DFT results

AgPd2S4 (Fd-3m) by DFT (r2SCAN) -> 4d-projected electron count per Ag site in the occupied bands 9.7, normalized first moment of the occupied Ag 4d projected density of states about EF -4.41 eV, 4d-projected electron count per Pd site in the occupied bands 8.6, normalized first moment of the occupied Pd 4d projected density of states about EF -4.38 eV, 3p-projected electron count per S site in the occupied bands 4.5, normalized first moment of the occupied S 3p projected density of states about EF -4.14 eV
Li3Mg2IrO6 (C2/m) by DFT (r2SCAN) -> 5d-projected electron count per Ir site in the occupied bands 6.4, centroid of the occupied Ir 5d PDOS (E_VBM = 0) -4.54 eV, 2p-projected electron count per O site in the occupied bands 5.2, centroid of the occupied O 2p PDOS (E_VBM = 0) -3.59 eV
C7H14ClNO6 (P-1) by r2SCAN+rVV10 -> 2p-projected electron count per N site in the occupied bands 3.2, centroid of the occupied N 2p PDOS (E_VBM = 0) -7.66 eV, 3p-projected electron count per Cl site in the occupied bands 5.7, centroid of the occupied Cl 3p PDOS (E_VBM = 0) -0.34 eV
Cl5CsK2Pb (Immm) by r2SCAN+rVV10 -> 5p-projected electron count per Cs site in the occupied bands 6.0, centroid of the occupied Cs 5p PDOS (E_VBM = 0) -7.80 eV, 3p-projected electron count per K site in the occupied bands 6.0, centroid of the occupied K 3p PDOS (E_VBM = 0) -12.70 eV, 6s-projected electron count per Pb site in the occupied bands 1.9, centroid of the occupied Pb 6s PDOS (E_VBM = 0) -6.09 eV
Eu2GeMoO8 (I-4) by DFT (r2SCAN) -> 4p-projected electron count per Ge site in the occupied bands 1.0, centroid of the occupied Ge 4p PDOS (E_VBM = 0) -3.51 eV, 4d-projected electron count per Mo site in the occupied bands 3.3, centroid of the occupied Mo 4d PDOS (E_VBM = 0) -5.03 eV, 2p-projected electron count per O site in the occupied bands 4.8, centroid of the occupied O 2p PDOS (E_VBM = 0) -2.56 eV
Ag4Ba3In4 (C2/m) by DFT (r2SCAN) -> 5p-projected electron count per Ba site in the occupied bands 6.0, normalized first moment of the occupied Ba 5p projected density of states about EF -14.00 eV, 4d-projected electron count per Ag site in the occupied bands 9.8, normalized first moment of the occupied Ag 4d projected density of states about EF -4.92 eV, 5s-projected electron count per In site in the occupied bands 1.5, normalized first moment of the occupied In 5s projected density of states about EF -5.33 eV
Ir3Rh3V2 (Pm) by DFT (r2SCAN) -> 3d-projected electron count per V site in the occupied bands 3.8, normalized first moment of the occupied V 3d projected density of states about EF -2.37 eV, 4d-projected electron count per Rh site in the occupied bands 8.2, normalized first moment of the occupied Rh 4d projected density of states about EF -3.38 eV, 5d-projected electron count per Ir site in the occupied bands 7.8, normalized first moment of the occupied Ir 5d projected density of states about EF -3.70 eV
Cr2LiO10P3 (P21/m) by r2SCAN+U -> 3d-projected electron count per Cr site in the occupied bands 4.4, centroid of the occupied Cr 3d PDOS (E_VBM = 0) -1.64 eV, 3p-projected electron count per P site in the occupied bands 1.0, centroid of the occupied P 3p PDOS (E_VBM = 0) -7.95 eV, 2p-projected electron count per O site in the occupied bands 4.9, centroid of the occupied O 2p PDOS (E_VBM = 0) -5.74 eV
C21H36O8 (P1) by r2SCAN+rVV10 -> 2p-projected electron count per C site in the occupied bands 2.8, centroid of the occupied C 2p PDOS (E_VBM = 0) -4.24 eV, 1s-projected electron count per H site in the occupied bands 0.7, centroid of the occupied H 1s PDOS (E_VBM = 0) -4.60 eV, 2p-projected electron count per O site in the occupied bands 4.6, centroid of the occupied O 2p PDOS (E_VBM = 0) -3.44 eV
Mg2Ni15Y2 (R-3m) by DFT (r2SCAN) -> 4d-projected electron count per Y site in the occupied bands 2.3, normalized first moment of the occupied Y 4d projected density of states about EF -2.80 eV, 3d-projected electron count per Ni site in the occupied bands 8.9, normalized first moment of the occupied Ni 3d projected density of states about EF -2.00 eV
Bi2NpO6 (Pnnm) by r2SCAN+U -> 5f-projected electron count per Np site in the occupied bands 3.6, centroid of the occupied Np 5f PDOS (E_VBM = 0) -1.66 eV, 2p-projected electron count per O site in the occupied bands 4.7, centroid of the occupied O 2p PDOS (E_VBM = 0) -2.57 eV
MnH3C7O3 (P-1) by r2SCAN+rVV10 -> 2p-projected electron count per O site in the occupied bands 4.4, centroid of the occupied O 2p PDOS (E_VBM = 0) -5.98 eV
SbSe6Ti2 (C2/m) by r2SCAN+rVV10 -> 3d-projected electron count per Ti site in the occupied bands 2.6, normalized first moment of the occupied Ti 3d projected density of states about EF -2.68 eV, 5s-projected electron count per Sb site in the occupied bands 1.7, normalized first moment of the occupied Sb 5s projected density of states about EF -9.50 eV, 5p-projected electron count per Sb site in the occupied bands 2.5, 4p-projected electron count per Se site in the occupied bands 4.5
CuF5Ga (Immm) by r2SCAN+U -> 2p-projected electron count per F site in the occupied bands 5.6, centroid of the occupied F 2p PDOS (E_VBM = 0) -2.28 eV
CuGa2Hf (Cmcm) by DFT (r2SCAN) -> 5d-projected electron count per Hf site in the occupied bands 3.1, normalized first moment of the occupied Hf 5d projected density of states about EF -2.57 eV, 3d-projected electron count per Cu site in the occupied bands 9.6, normalized first moment of the occupied Cu 3d projected density of states about EF -3.97 eV, 4s-projected electron count per Ga site in the occupied bands 1.0, normalized first moment of the occupied Ga 4s projected density of states about EF -7.39 eV
GaO8Si3Tl (P-1) by DFT (r2SCAN) -> 4p-projected electron count per Ga site in the occupied bands 0.8, centroid of the occupied Ga 4p PDOS (E_VBM = 0) -3.78 eV, 3p-projected electron count per Si site in the occupied bands 0.9, centroid of the occupied Si 3p PDOS (E_VBM = 0) -4.70 eV, 2p-projected electron count per O site in the occupied bands 5.1, centroid of the occupied O 2p PDOS (E_VBM = 0) -2.79 eV